First-principles data

[DFT-HSE06] A-type La2O3, Hf on the La site, μ_tot(q = 0) = 1 μB, μ_tot(q = -1) = 0 μB, q = 0 in a metastable atomic configuration (remark: one charge is never the lowest (negative U); the host also self-traps holes; such energies were too low in their lab check): vertical emission energy for radiative hole capture at charge state -1 = 3.98 eV
[DFT-HSE06] monoclinic HfO2 [P21/c], La on Hf's site next to La on Hf's site, charge -1, spin 1/2, about C1 symmetry, nucleus: Hf with 7 O at 2.06 to 2.20 Å, 2.16 Å from the atom with the most spin (remark: this charge is never the stable one; the isotropic part lacks core polarization): ¹⁷⁷Hf isotropic hyperfine parameter a_iso = -19.0 MHz, ¹⁷⁷Hf anisotropic hyperfine parameter b (A∥ = a + 2b) = -0.73 MHz
[DFT-r2SCAN] zinc blende InP, P interstitial, charge -1, C2 symmetry, local vibrational mode: the 3rd highest of 4 found about its light atoms, in a phonon gap (remark: may depend on the cell's size and k-points): angle between ⟨111⟩ and the displacement of the defect P atom = 6 degrees
[DFT-r2SCAN] AuAl2 [Fm-3m], free-standing 0.21 nm thick (110) film, 1 monolayer, 300 K, transport along [1-10] (remark: not checked against measurements): ballistic conductance per unit width G/W = 4.63 G₀/nm, Sharvin conductance per unit area = 1.69 ×10¹⁵ S/m², ballistic conductance per unit area normalised by its bulk value = 2.37, conductivity relative to bulk at the same constant relaxation time = 1.94
[RPBE on rescaled r2SCAN geometries] Cu [Fm-3m], Rh-H pair (Rh on Cu's site and interstitial H), 108-atom host supercell (remark: not checked against measurements): binding energy (most stable structure identified, positive for attraction and negative for repulsion) = 0.251 eV
[DFT-r2SCAN] a-In-Zn-O (cation ratio In:Zn = 2:1), O atom (bonded to 3 In; 2.41 Å from the defect) at interstitial H (charge +1; as a hydroxyl; nearest metals In at 2.6 Å, In at 2.6 Å, In at 2.9 Å, In at 3.4 Å and In at 3.5 Å) (remark: such values missed their lab check; a learned potential made the glass; the sign means little, as η is near 1): C_Q (e²qQ/h) of ¹⁷O = 4.56 MHz, asymmetry parameter η of the electric field gradient tensor = 0.95
[HSE06 on r2SCAN geometries] a-Ga-Zn-O (cation ratio Ga:Zn = 1:5), O atom (bonded to 1 Ga and 3 Zn; 2.82 Å from the defect) at an O vacancy holding one H (charge +1; as H on metal; the missing O was bonded to 2 Ga and 1 Zn; nearest metals Ga at 1.7 Å, Zn at 2.0 Å, Ga at 2.9 Å, Zn at 3.1 Å and Ga at 3.4 Å) (remark: such values missed their lab check; a learned potential made the glass): C_Q (e²qQ/h) of ¹⁷O = -3.49 MHz
[DFT-r2SCAN] α-quartz GeO2, interstitial Ni diffusion, path: the lowest for long-range travel along one line, charge +2 (remark: a rival form or path lies close; the supercell may bias an open shell's anisotropy; not checked against measurements): ∂Em/∂ε_biax in the (001) plane, tensile strain positive = -14 meV/%, min. dE_m/dε over orientations (uniaxial stress ∥ [100], tensile ε > 0) = -20 meV/%, largest (most positive) strain coefficient of the migration energy among orientations, under uniaxial tension along [100] = 26 meV/%
[RPBE ΔSCF on r2SCAN+rVV10 geometries] bare Co(0001), O atom (in C11H10Co2O5; bonded to C, and to Co of the surface; one of 3 alike) of the adsorbed product of the step CCTBA → CO* + C11H10Co2O5* (CCTBA dissociates at its Co-C bond), coverage 1.19 per nm² (remark: not checked against measurements; the product may have lower forms): ΔEB(O 1s) + Φ(adsorbate-free surface), relative to gaseous Co2(CO)6(HC≡CtBu), O bonded to C = -3.50 eV
[r2SCAN ΔSCF] a-In-Zn-O (cation ratio In:Zn = 1:3), O atom (neighbours Zn at 1.91 Å (which has 4 O), Zn at 2.02 Å (5 O), In at 2.07 Å (3 O); 3.0 Å from the defect) at an O vacancy holding one H (charge -1; as H on metal; the missing O was bonded to 3 In and 1 Zn; nearest metals Zn at 1.8 Å, In at 1.9 Å, Zn at 2.0 Å, In at 2.8 Å and In at 3.7 Å) (remark: not checked against measurements; a learned potential made the glass; it may ionize in a larger cell; metals trap two of the electrons, and in HSE06 such forms are almost never as stable as charge +1; includes a lasting rearrangement of the glass; without the cell's charged background, about 0.2 eV higher per unit of positive charge): O 1s core-level shift (CLS) from the mean O binding energy in the pristine film = -1.67 eV
[rev-vdW-DF2//r2SCAN+rVV10] fluorinated β-phase Ga2O3(010) with 11.6 F per square nanometre, reaction Ga(acnac)3* → Ga vacancy + Ga(acnac)3(g) (acnac = 4-iminopent-2-en-2-olate) at a top Ga atom (originally bonded to 3 F and 2 O), 1.37 nm² supercell (remark: not checked against measurements; a state may be metastable; the surface is metastable, as it has a lower form): energy required for desorption of the etch product = 5.25 eV
[DFT-r2SCAN] a-Ga-Zn-O (cation ratio Ga:Zn = 2:1), O atom (bonded to 2 Ga and 1 Zn; 3.78 Å from the defect) at an O vacancy with one H 2.6 Å away (charge -1; as H on metal; the missing O was bonded to 3 Ga; the metals nearest to the vacant site are Ga at 1.4 Å, Ga at 1.6 Å, Ga at 2.2 Å, Ga at 3.4 Å and Zn at 3.4 Å) (remark: such values missed their lab check; a learned potential made the glass; metals trap two of the electrons): C_Q (e²qQ/h) of ¹⁷O = 5.10 MHz, asymmetry parameter η of the electric field gradient tensor = 0.66
[CCSD(T)//ωB97X-D3(BJ)] the gas-phase protolysis ScBr3 + (CH3)3CNH2 → Sc((CH3)3CNH)Br2 + HBr (remark: the same calculation in ωB97M-V missed its lab check on transition metals' reaction enthalpies): reaction enthalpy ΔHr (298 K) = 72.5 kJ/mol
[rev-vdW-DF2] β-Si3N4(0001) with 6.0 NH2 and 6.0 NH per nm², band of the less bonded N-H stretch of hydrogen-bonded NH2 bonded to Hf and Si (one mode per cell) at the reacting site before the step N-H* + N-HfCl3* → (N)2HfCl2* + HCl (earlier: HfCl4 binds at N-H and loses Cl as HCl), 1.5 nm² cell (remark: such values missed their lab check in r2SCAN+rVV10): harmonic wavenumber = 3364 cm^-1
[RPBE on rescaled rev-vdW-DF2 geometries] boron diffusion from below toward the θ-CuAl2(001) surface with Al termination, 1.4 B atoms/nm², from the lowest-energy site at a depth of 2.15–5 Å to the lowest-energy site within 2.15 Å below the surface (remark: not checked against measurements): overall activation barrier Ea (not ZPE-corrected) = 0.57 eV
[DFT-HSE06] α-quartz SiO2, C–Li complex (C_Si–Li_i), charge 0, spin 1/2, about C1 symmetry, nucleus: O with 1 C at 1.35 Å and 1 Si at 1.64 Å, 1.35 Å from the atom with the most spin: a_iso(¹⁷O) = -7.87 MHz, ¹⁷O anisotropic hfi parameter (A∥ − a)/2 = -18.3 MHz, ¹⁷O CQ = -9.44 MHz, ηQ = 0.39, site spin magnetisation (Voronoi-cell integration) = 0.093 electrons, l = 0 projected spin population in the atom's PAW sphere = 0.001 electrons